First-principles data

Formula, Case, Functional, Remark, Binding energy E_b of the oxygen 1s level with respect to the vacuum level of the surface without adsorbates (calibrated to one measured line) [eV], O 1s chemical shift referenced to the substrate's own O 1s line [eV]
α-cristobalite SiO2(101) with 4.9 single silanols per nm², "surface O atom (bonded to Si, and to V of the adsorbate; 0.3 Å below the adsorbate-free surface's top heavy atom) beside the adsorbed product of the step O-VO(OiPr)2* + H → O-VO(OiPr)* + iPrOH (earlier: VO(OiPr)3 binds at O-H and loses OiPr as iPrOH), coverage 0.61 per nm²", HSE06 ΔSCF on r2SCAN+rVV10 geometries, "its lab check passed, but had no case like this; the product may have lower forms", 536.46, -1.49
hydroxylated m-HfO2(-111) slab with 2.3 singly coordinated and 2.3 bridge-bonded OH groups per nm² of surface, "surface O atom (bonded to H and Hf, and to Si of the adsorbate; donating an H bond to O; 0.1 Å below the adsorbate-free surface's top heavy atom) beside intact adsorbed SiBr4, coverage 0.76 × 10¹⁴ cm⁻²", PBEsol ΔSCF on r2SCAN+rVV10 geometries, "its lab check passed, but had no case like this; partly dissociated, with a bond stretched by over 18%; at best metastable, as a reacted form is lower", 537.09, 1.74